the F_O defect in melt-quenched amorphous InGaZnO4 (quench rate: 3 K/ps) (O site with Zn–O = 1.98 Å and In–O = 2.15, 2.17, 2.19 Å before defect formation) was studied in DD-PBE0 (remark: a learned potential made the glass; not checked against measurements; one site in one model), where its reaction energy of filling the O vacancy (negative if favourable) (from ½F2, charge 0 when empty and +1 when filled, Fermi level at the conduction band minimum) equals -4.70 eV and its reaction energy of filling the O vacancy (negative if favourable) (from ½F2, charge +2 when empty and +1 when filled, Fermi level at the conduction band minimum) equals -4.89 eV.